Simulation summary

crystal & space group & case & functional & remark & result \\
\hline
diamond cubic Si & Fd-3m & Pd on Si's site next to interstitial H, net spin 1 μB at charge 0 and 0 μB at charge -1 & HISS & the spin is unsure; a lower electronic state was found; such values missed their lab check & energy released on relaxing charge state 0 from the equilibrium geometry of charge state -1 to its own 0.23 eV; energy released on relaxing charge state -1 from the equilibrium geometry of charge state 0 to its own 0.19 eV \\
hexagonal lanthanum sesquioxide & - & Mn-for-La substitution (Mn_La), net spin 1 μB at charge +3 and 2 μB at charge +2 & r2SCAN & the spin is unsure; may be a broken-symmetry spin state; one charge would lose its carrier to a band; from an extrapolated curve; such values missed their lab check & energy released on relaxing charge state +3 from the equilibrium geometry of charge state +2 to its own 0.48 eV; Huang–Rhys factor on the q = +3 potential energy surface, starting from the q = +2 structure 16 \\
α-aluminum(III) oxide & R-3c & Pd-for-Al substitution (Pd_Al), net spin 2 μB at charge -1 and 1 μB at charge -2 & HSE06 & such values missed their lab check & energy released on relaxing charge state -1 from the equilibrium geometry of charge state -2 to its own 1.52 eV; Huang–Rhys factor on the q = -1 potential energy surface, starting from the q = -2 structure 33; effective phonon frequency ħΩ for charge state -1 in the -1/-2 configuration coordinate diagram 38 meV; energy released on relaxing charge state -2 from the equilibrium geometry of charge state -1 to its own 1.51 eV; Huang–Rhys factor on the q = -2 potential energy surface, starting from the q = -1 structure 36; effective phonon frequency ħΩ for charge state -2 in the -1/-2 configuration coordinate diagram 34 meV \\
4H-carborundum & P63mc & Be-for-Si substitution (Be_Si), on the hexagonal site of Si, net spin 2 μB at charge 0 and 1 μB at charge -1 & r2SCAN & the spin is unsure; from an extrapolated curve; such values missed their lab check & energy released on relaxing charge state 0 from the equilibrium geometry of charge state -1 to its own 0.13 eV; Huang–Rhys factor on the q = 0 potential energy surface, starting from the q = -1 structure 2.0 \\
monoclinic gallium sesquioxide & - & Ag-for-Ga substitution (Ag_Ga), on the Ga site with 6 O neighbours at a mean 2.00 Å, net spin 1 μB at charge -1 and 0 μB at charge -2 & r2SCAN & such values missed their lab check & energy released on relaxing charge state -1 from the equilibrium geometry of charge state -2 to its own 1.15 eV; Huang–Rhys factor on the q = -1 potential energy surface, starting from the q = -2 structure 41; effective phonon frequency ħΩ for charge state -1 in the -1/-2 configuration coordinate diagram 23 meV; energy released on relaxing charge state -2 from the equilibrium geometry of charge state -1 to its own 1.09 eV; Huang–Rhys factor on the q = -2 potential energy surface, starting from the q = -1 structure 41; effective phonon frequency ħΩ for charge state -2 in the -1/-2 configuration coordinate diagram 21 meV \\
α-quartz SiO2 & P3221 & Re on Si's site, net spin 1 μB at charge 0 and 2 μB at charge -1, in a metastable form at charge -1 & DD-r2SCAN & a lower electronic state was found; such values missed their lab check & energy released on relaxing charge state 0 from the equilibrium geometry of charge state -1 to its own 1.43 eV; Huang–Rhys factor on the q = 0 potential energy surface, starting from the q = -1 structure 40; effective phonon frequency ħΩ for charge state 0 in the 0/-1 configuration coordinate diagram 30 meV; energy released on relaxing charge state -1 from the equilibrium geometry of charge state 0 to its own 1.59 eV; Huang–Rhys factor on the q = -1 potential energy surface, starting from the q = 0 structure 40; effective phonon frequency ħΩ for charge state -1 in the 0/-1 configuration coordinate diagram 33 meV \\
InGaZnO4 (indium gallium zinc oxide) & P2/m & O vacancy next to an In vacancy (V_O–V_In), with its cations ordered, on the In site with 6 O neighbours at a mean 2.19 Å and the O site with 3 In + 1 Zn neighbours at a mean 2.12 Å, net spin 1 μB at charge +2 and 2 μB at charge +1, in a metastable form at charge +1 & DD-r2SCAN & one charge is never the lowest (negative U); such values missed their lab check & energy released on relaxing charge state +2 from the equilibrium geometry of charge state +1 to its own 1.14 eV; Huang–Rhys factor on the q = +2 potential energy surface, starting from the q = +1 structure 53; effective phonon frequency ħΩ for charge state +2 in the +2/+1 configuration coordinate diagram 18 meV; effective phonon frequency ħΩ for charge state +1 in the +2/+1 configuration coordinate diagram 17 meV; 0 K emission peak width (FWHM) for capture of a VBM hole by the +1 charge state 0.45 eV \\
GaN (gallium mononitride) & - & As-for-Ga substitution (As_Ga), net spin 0 μB at charge +2 and 1 μB at charge +1 & DD-r2SCAN & one charge is never the lowest (negative U); from an extrapolated curve; such values missed their lab check & energy released on relaxing charge state +1 from the equilibrium geometry of charge state +2 to its own 1.08 eV; Huang–Rhys factor on the q = +1 potential energy surface, starting from the q = +2 structure 25 \\
monoclinic hafnium(IV) oxide & P21/c & Os-for-Hf substitution (Os_Hf), net spin 2 μB at charge +2 and 3 μB at charge +1 & DD-r2SCAN & a lower electronic state was found; such values missed their lab check & energy released on relaxing charge state +2 from the equilibrium geometry of charge state +1 to its own 1.38 eV; Huang–Rhys factor on the q = +2 potential energy surface, starting from the q = +1 structure 37; effective phonon frequency ħΩ for charge state +2 in the +2/+1 configuration coordinate diagram 32 meV; energy released on relaxing charge state +1 from the equilibrium geometry of charge state +2 to its own 1.78 eV; Huang–Rhys factor on the q = +1 potential energy surface, starting from the q = +2 structure 70; effective phonon frequency ħΩ for charge state +1 in the +2/+1 configuration coordinate diagram 22 meV \\
β-Si3N4 & P63/m & As on N's site, on the N site with 3 Si neighbours at a mean 1.73 Å, net spin 1 μB at charge +1 and 0 μB at charge 0, in a metastable form at charge 0 & HISS & one charge is never the lowest (negative U); such values missed their lab check & energy released on relaxing charge state +1 from the equilibrium geometry of charge state 0 to its own 0.79 eV; Huang–Rhys factor on the q = +1 potential energy surface, starting from the q = 0 structure 10; effective phonon frequency ħΩ for charge state +1 in the +1/0 configuration coordinate diagram 68 meV; energy released on relaxing charge state 0 from the equilibrium geometry of charge state +1 to its own 0.84 eV; Huang–Rhys factor on the q = 0 potential energy surface, starting from the q = +1 structure 11; effective phonon frequency ħΩ for charge state 0 in the +1/0 configuration coordinate diagram 71 meV \\
GaAs (gallium monoarsenide) & - & As vacancy (V_As), net spin 0 μB at charge +3 and 1 μB at charge +2 & r2SCAN & one charge is never the lowest (negative U); one charge would lose its carrier to a band; such values missed their lab check & energy released on relaxing charge state +3 from the equilibrium geometry of charge state +2 to its own 0.40 eV; Huang–Rhys factor on the q = +3 potential energy surface, starting from the q = +2 structure 33; effective phonon frequency ħΩ for charge state +3 in the +3/+2 configuration coordinate diagram 12 meV; energy released on relaxing charge state +2 from the equilibrium geometry of charge state +3 to its own 0.32 eV; Huang–Rhys factor on the q = +2 potential energy surface, starting from the q = +3 structure 28; effective phonon frequency ħΩ for charge state +2 in the +3/+2 configuration coordinate diagram 11 meV \\
zinc-blende SiGe & - & Ge vacancy next to a Sb-for-Si substitution (V_Ge–Sb_Si), an ordered alloy, net spin 0 μB at charge -1 and 1 μB at charge -2 & HSE06 & it has rearranged away from the named sites; the same atoms are lower as another defect; such values missed their lab check & energy released on relaxing charge state -2 from the equilibrium geometry of charge state -1 to its own 0.29 eV \\
Ge (germanium) & - & Ni on a lattice site (Ni_Ge), net spin 2 μB at charge 0 and 1 μB at charge -1 & r2SCAN & the spin is unsure; from an extrapolated curve; such values missed their lab check & energy released on relaxing charge state 0 from the equilibrium geometry of charge state -1 to its own 0.07 eV; Huang–Rhys factor on the q = 0 potential energy surface, starting from the q = -1 structure 7.7 \\
HfZrO4 (hafnium zirconate) & Pc & Co-for-Hf substitution (Co_Hf), net spin 4 μB at charge +1 and 5 μB at charge 0, in a metastable form at charge +1 & HSE06 & the same atoms are lower as another defect; may be a broken-symmetry spin state; from an extrapolated curve; such values missed their lab check & energy released on relaxing charge state +1 from the equilibrium geometry of charge state 0 to its own 0.86 eV; Huang–Rhys factor on the q = +1 potential energy surface, starting from the q = 0 structure 26 \\
MgO (magnesium monoxide) & - & S-for-O substitution (S_O), net spin 0 μB at charge +2 and 1 μB at charge +1 & r2SCAN & the spin is unsure; one charge would lose its carrier to a band; from an extrapolated curve; such values missed their lab check & energy released on relaxing charge state +2 from the equilibrium geometry of charge state +1 to its own 0.73 eV \\